First-principles data

Crystal	Space group	Case	Theory	Result
Zr6CuBi2	P-62m, #189	Hf(Zr) (11-fold site), 8.33% Hf	PW91	electronic DOS in a window of about ±0.4 eV centered on the Fermi energy 0.816 states/eV per atom
Sr2ZrSnO6	I4/m, #87	Bi(Sr), 1 in 6	GGA-PBE	computed largest gap near E_F 3.036 eV; computed energy gap between occupied and unoccupied states 0.000 eV